Computed values

formula  space group  method  remark  result
Rb4NaPa3Se8  R-3m, no. 166  r²SCAN+rVV10  -  field gradient Vzz (Na) 0.23 ×10²¹ V/m²; field gradient's asymmetry (Na) 0.21; quadrupole coupling size (Na) 0.566 MHz; highest NQR line (Na) 0.285 MHz
La4Pd2Ga5  P2/m  r2SCAN  -  mean Bader charge (La) 1.36 e; mean Bader charge (Pd) -1.08 e; mean Bader charge (Ga) -0.66 e
MnGeOSe  P21/c, no. 14  HSE06  -  calculated least direct gap 2.09 eV
Rb2CdGaSb2  Ibam  r²SCAN+rVV10  -  electrons per atom (filled shells, Ga 4p) 1.9; electrons per atom (filled shells, Sb 5s) 1.7; band centre from the Fermi level (filled shells, Sb 5s) -9.36 eV; electrons per atom (filled shells, Sb 5p) 4.1; band centre from the Fermi level (filled shells, Sb 5p) -2.55 eV
PtCu2Au8  C2/m  r2SCAN  -  reflectance (450 nm) 52 %; reflectance (550 nm) 57 %; reflectance (633 nm) 63 %; reflectance (650 nm) 64 %
CoZnSb6  C2/m, no. 12  r²SCAN+rVV10  -  states at the Fermi level per eV per atom of its element (Co 3d) 0.54; states at the Fermi level per eV per atom of its element (Zn 3d) 0.035; states at the Fermi level per eV per atom of its element (Sb 5s) 0.041; states at the Fermi level per eV per atom of its element (Sb 5p) 0.34
Ca2GdTaO6  Pc  HSE06  -  calculated least direct gap 6.10 eV; calculated band gap with spin-orbit coupling 5.99 eV
Mg3Sc2UN6  C2/m, no. 12  r2SCAN  -  mean Bader charge (Mg) 1.71 e; mean Bader charge (Sc) 1.90 e; mean Bader charge (U) 2.44 e; mean Bader charge (N) -1.90 e
ZrTaCr  Imma, no. 74  r2SCAN  -  volume 18.4 Å³/atom
Mg2Rh3Al9  C2/c  r2SCAN  -  mean Bader charge (Mg) 1.62 e; mean Bader charge (Rh) -4.56 e; mean Bader charge (Al) 1.16 e
SbCl3  Pnma, no. 62  r²SCAN+rVV10  -  gap slope with pressure -134 meV/GPa; calculated gap slope with log volume 1.46 eV; calculated least direct gap slope with log volume 1.36 eV; hydrostatic bulk modulus 10.9 GPa
Mg2SbN  P63/mmc, no. 194  r2SCAN  -  nearest neighbours (Mg–N) 2.13 Å; nearest neighbours (Mg–Sb) 3.24 Å
Ce7TcBr12  R-3  r²SCAN+U  -  volume 36.9 Å³/atom
PtAuAl2  P4mm, no. 99  r2SCAN  -  calculated band gap with spin-orbit coupling 0.00 eV
CaRh2Zn2B  P4/mmm, no. 123  r2SCAN  -  width of hyperbolic range 0.00 eV; mean interband ε2 from 800 to 2500 nm 20
Zr4Ru7Ge6  Im-3m, no. 229  r2SCAN  -  mean Bader basin volume (Zr) 13.0 Å³; mean Bader basin volume (Ru) 17.2 Å³; mean Bader basin volume (Ge) 16.1 Å³
BaAlF6  R-3m, no. 166  r2SCAN  metallic, and in good metals electrons carry most of the heat  bulk over shear modulus 2.56; longitudinal sound speed 4.68 km/s; transverse sound speed 2.37 km/s; mean sound speed 2.66 km/s; Debye temperature 332 K; minimum lattice thermal conductivity 0.92 W/(m K)
Sr4Rh  Fdd2, no. 43  r2SCAN  -  electrons per atom (filled shells, Rh 4d) 9.2; band centre from the Fermi level (filled shells, Rh 4d) -1.70 eV
Zr6ZnGa5  Immm, no. 71  r2SCAN  -  mean interband ε2 from 800 to 2500 nm 21
La6RhP2S3  C2/m  r²SCAN+rVV10  -  elastic constant (C11) 164 GPa; elastic constant (C12) 36.9 GPa; elastic constant (C13) 44.2 GPa; elastic constant (C22) 131 GPa; elastic constant (C23) 67.3 GPa; elastic constant (C33) 126 GPa
Cu2HfIn  P63/mmc, no. 194  r2SCAN  -  permittivity at 633 nm (ε1) 9.8; permittivity at 633 nm (ε2) 25
AuSbTe  C2/c, no. 15  r²SCAN+rVV10  -  bulk modulus 38 GPa
Sc3RuGa3Ge2  P-62m, no. 189  r2SCAN  -  mean Bader charge (Sc) 1.54 e; mean Bader charge (Ru) -1.38 e; mean Bader charge (Ga) -0.06 e; mean Bader charge (Ge) -1.54 e
Rb3ScF6  Fm-3m, no. 225  r2SCAN  elastically unstable  density 3.48 g/cm³